Simulation summary

DFT-r2SCAN predicts that orthorhombic Pt$_{7}$Mn$_{5}$ (space group No. 47) has a shear modulus of 81 GPa and an elastic modulus of 211 GPa. DFT-r2SCAN gives Pb2MnO4 (space group P42/mbc) a net spin moment of 0.00 μB/atom. r2SCAN+rVV10 predicts that the (30$\bar{1}$) surface plane of triclinic (C$_{2}$H$_{6}$)(CH$_{4}$)(HCl)$_{2}$(PBrF$_{2}$) (space group No. 1) has a surface energy γ of 0.07 J/m^2. r2SCAN+rVV10 gives tetragonal Mo$_{3}$Sb$_{5}$Te$_{2}$ (space group No. 139) a net spin moment of 0.00 μB/atom. r2SCAN+U, Reuss's bound at 300 K gives Pt2TiO6 (space group Pnnm) a Reuss-averaged bulk modulus at 300 K from r2SCAN with a Hubbard U correction of 224.3 GPa. DFT-r2SCAN gives monoclinic IrNiO$_{4}$ (space group No. 13) a density of 8.72 g cm⁻³, a cohesion energy of 4.75 eV/atom and a total density of states (TDOS) at E$_{F}$ of 0.272 per eV per atom. DFT-r2SCAN predicts that Ba16ScGa7Nb8O48 (space group Fm-3m) has a theoretical VBM–CBM gap of 3.62 eV. DFT-r2SCAN predicts that the hexagonal BiSn$_{2}$Rh$_{3}$(30$\bar{3}$1) surface (space group No. 191) (remark: perhaps lowered by a distortion) has a surface energy γ of 1.16 J/m^2. r2SCAN+U gives Mg15Ni14O32 (space group R32) an incompressibility of 170 GPa. r2SCAN+D4 gives Sc2HfC2 (space group P-3m1) a ΔH$_{f}$ of -0.81 eV/atom. DFT-r2SCAN predicts that the cubic Al$_{2}$RuNi(110) surface (space group No. 225) (nonmagnetic calculation) has a work function of 4.91 eV. DFT-r2SCAN gives the tetragonal WP(118) surface (space group No. 109) a surface energy γ of 2.04 J/m^2.